compound  symmetry  functional  magnetic moment per atom [μB per atom]  expt.
Li₇OsO₆  P1  r2SCAN meta-GGA  0.00  -
CoSc₂TiO₆  R3  r²SCAN+U  0.00  -
Zr6CrAl2  P-62m  r2SCAN meta-GGA  0.00  -
NiAuO2  R-3m  r²SCAN+U  0.29  -
Ca₃Co₇B₂  R3̄m  r2SCAN meta-GGA  0.00  -
V₂FeGe  Ama2  r2SCAN meta-GGA  0.00  -
MnAlCl₅  C2/c  r²SCAN+U+rVV10  0.00  -
LiEuPSe₄  Ama2  r²SCAN+rVV10  0.00  -
CaFe₂O₄  I4₁/amd  r²SCAN+U  0.00  -
CrNiRh6  P4/mmm  r2SCAN meta-GGA  0.03  -
NiAlIrO₆  P3̄1c  r²SCAN+U  0.00  -
YMnO₃  P2₁/m  r²SCAN+U  0.00  YMnO3 (hexagonal, P63cm): saturation moment per atom = 0.04 μB (in a saturating field, average per Mn over oxygen-deficient strained film on Al2O3 with coexisting ferromagnetic and antiferromagnetic regions, SQUID magnetometry)